Within r2SCAN+rVV10, TaV4Ru3 (Im-3m, cubic) is found to have a D_calc of 10.44 g/cm³, a cohesion energy of 6.33 eV atom⁻¹ and a DOS at the Fermi level of 0.72 per eV per atom.

Within r2SCAN meta-GGA, Mg3Sb (Pm-3m, cubic) is found to have a D_calc of 3.60 g/cm³, an E_compound − E_competing phases of 122 meV per atom and a DOS at the Fermi level of 0.39 per eV per atom.

Within r2SCAN+rVV10, CsICl2 (cesium dichloroiodate) (Pnma, orthorhombic) is found to have a D_calc of 3.87 g/cm³, an E_compound − E_competing phases of -47 meV per atom and a cohesion energy of 2.59 eV atom⁻¹. In the lab, CsICl2 (R-3m) shows a density of 3.86 g/cm³.

Within DFT (PBEsol), Ni4Be3Ge (P4/mmm) is found to have a D_calc of 7.26 g/cm³ and a DOS at the Fermi level of 0.55 per eV per atom.

Within r2SCAN meta-GGA, PtB (platinum monoboride) (P6_3/mmc, hexagonal) is found to have a D_calc of 14.63 g/cm³, a cohesion energy of 5.90 eV atom⁻¹ and a DOS at the Fermi level of 0.306 per eV per atom. When it is measured, the density is 17.25 g/cm³ (hexagonal, theoretical density from lattice).

Within r2SCAN meta-GGA, ThAgPO (P4/nmm, tetragonal) is found to have a D_calc of 9.20 g/cm³, an E_compound − E_competing phases of -13 meV per atom and a cohesion energy of 5.83 eV atom⁻¹.

HfCuSi (Pnma, orthorhombic) was studied in r2SCAN meta-GGA, where its D_calc equals 9.98 g/cm³, its E_compound − E_competing phases equals -37 meV per atom, its cohesion energy equals 5.61 eV atom⁻¹ and its DOS at the Fermi level equals 0.39 per eV per atom.

Within r2SCAN+rVV10, CsBi3S5 (Pnma) is found to have a D_calc of 5.88 g/cm³, an E_compound − E_competing phases of -11 meV per atom and a cohesion energy of 3.34 eV atom⁻¹.

NbTeSe (C2/m, monoclinic) was studied in vdW-DF3-opt2, where its D_calc equals 6.97 g/cm³ and its DOS at the Fermi level equals 0.678 per eV per atom.

TiBH (R-3m) was studied in r2SCAN meta-GGA, where its D_calc equals 4.23 g/cm³, its E_compound − E_competing phases equals 13 meV per atom, its cohesion energy equals 5.22 eV atom⁻¹ and its DOS at the Fermi level equals 0.17 per eV per atom.

V5P3 (P6_3/mcm, hexagonal) was studied in r2SCAN meta-GGA, where its D_calc equals 5.81 g/cm³, its E_compound − E_competing phases equals 63 meV per atom, its cohesion energy equals 5.04 eV atom⁻¹ and its DOS at the Fermi level equals 0.78 per eV per atom.

RbAg3TeSe (C2/m, monoclinic) was studied in r2SCAN+rVV10, where its D_calc equals 6.45 g/cm³, its E_compound − E_competing phases equals 18 meV per atom and its cohesion energy equals 3.05 eV atom⁻¹.

EuAg4Sb2 (R-3m) was studied in r2SCAN meta-GGA, where its D_calc equals 8.62 g/cm³, its E_compound − E_competing phases equals 4 meV per atom, its cohesion energy equals 3.05 eV atom⁻¹ and its DOS at the Fermi level equals 0.24 per eV per atom.

Within r2SCAN+rVV10, B2 common salt is found to have a D_calc of 2.39 g/cm³ and a cohesion energy of 3.22 eV atom⁻¹. As measured, NaCl (Fm-3m) has a cohesive energy of 153 kcal/mol, or 3.32 eV per atom (six-coordinate structure). As measured, NaCl (halite, Fm-3m) has a density of 2.17 g/cm³ (from specific gravity).

Mg3N (P6_3/mmc, hexagonal) was studied in r2SCAN meta-GGA, where its D_calc equals 2.13 g/cm³, its E_compound − E_competing phases equals 87 meV per atom, its cohesion energy equals 2.97 eV atom⁻¹ and its DOS at the Fermi level equals 0.23 per eV per atom.

LiInI (I4/mmm, tetragonal) was studied in r2SCAN+rVV10, where its D_calc equals 4.96 g/cm³, its E_compound − E_competing phases equals 55 meV per atom, its cohesion energy equals 2.76 eV atom⁻¹ and its DOS at the Fermi level equals 0.12 per eV per atom.